DFT results

H_i defect in amorphous Ga-Zn oxide, cation ratio Ga:Zn = 1:5, 150-atom supercell, sample 7 | r²SCAN + transition-state theory (remark: a learned potential made the glass; not checked against measurements) | proton-to-deuteron diffusion coefficient ratio at 100 °C: 3.0
hydrogen interstitial defect in amorphous In-Ga-Zn oxide of metal composition In:Ga:Zn = 4:1:1, 174-atom supercell, sample 4 | r²SCAN + transition-state theory (remark: a learned potential made the glass; not checked against measurements) | proton-to-deuteron diffusion coefficient ratio at 100 °C: 1.4 | proton-to-deuteron diffusion coefficient ratio at 200 °C: 1.4